Computed values

orthorhombic TiNiSi (Pnma) was studied in WC, where its electronic DOS in a window of about ±0.4 eV centered on the Fermi energy equals 0.537 states/eV per atom.

A two-dimensional (2D) nanosheet of GaAl2Te3 (C2/m, no. 12) (number of layers: 1) was studied in PBEsol+D3(BJ), where its calculated bandgap energy equals 1.54 eV.